CuNa2P (space group No. 63) was studied in r2SCAN+rVV10, where its binding energy of a hydrogen-like acceptor equals 58.6 meV, its orbital radius of a hydrogen-like acceptor equals 9.0 Å, its binding energy of a hydrogen-like donor equals 30.5 meV, its orbital radius of a hydrogen-like donor equals 16.9 Å and its static permittivity that screens a point charge equals 13.7.

Within DFT-r2SCAN, Sm2Si2O7 (space group Fd-3m) (remark: 4f moments left out) is found to have a net moment of 0.00 μB/atom.

Cs4CaCl6 (space group R-3c) was studied in DFT-HSE06, where its theoretical least direct gap equals 6.36 eV.

Within DFT-HSE06, BaCuNdTe3 (space group No. 63) (remark: 4f levels left out) is found to have a theoretical least direct gap of 1.44 eV and a theoretical band gap with spin-orbit coupling of 0.96 eV.

Li2MgS4Sn (space group No. 31) was studied in DFT-HSE06, where its theoretical least direct gap equals 3.46 eV and its theoretical band gap with spin-orbit coupling equals 3.44 eV.

The (110) surface of ScNi (space group Pm-3m) was studied in the study of adsorption in the RPA (on RPBE's orbitals and structures), where its energy of CO on one atom less that at its best other site, in the RPA equals 0.44 eV and its energy of H on one atom less that at its best other site, in the RPA equals 0.54 eV.

I2PY2 (space group No. 166) was studied in r2SCAN+rVV10, where its volume equals 30.5 Å³/atom.

Within vdW-DF-cx, SbSiTe3 (space group No. 148) is found to have a net moment of 0.00 μB/atom.

Ag6Ba8Sr (space group No. 148) was studied in DFT-r2SCAN, where its bulk modulus equals 15 GPa.

Within r2SCAN+rVV10, OsPb31Se32 (space group No. 42) is found to have a bulk modulus of 51 GPa.

NaO6Re2 (space group No. 225) was studied in DFT-PBEsol, where its shear modulus equals 120 GPa and its Young's modulus equals 311 GPa.

kesterite copper magnesium tin selenide was studied in derived from HSE06, and from the study of doping limits (r2SCAN+rVV10, against HSE06's band edges), where its span between the two doping limits equals 0.47 eV.

Within DFT-r2SCAN, Ra2Ru2O7 (space group R-3m) is found to have a volume of 14.6 Å³/atom.

Within DFT-PBEsol, Ga2Rh2Sr (space group No. 70) is found to have an energy of formation of -0.67 eV/atom.

Al3VZr2 (space group No. 166) was studied in DFT-PBEsol, where its energy of formation equals -0.41 eV/atom.

CeSbS (space group P4/nmm) was studied in r2SCAN+rVV10, where its density equals 6.39 g/cm³, its energy above competing phases equals -76 meV/atom, its cohesive energy equals 5.14 eV/atom and its states at Fermi level equals 0.14 per eV per atom.